Cd3Nb6O11 (P-3m1)
functional: HSE06 hybrid DFT
calculated least direct gap: 1.55 eV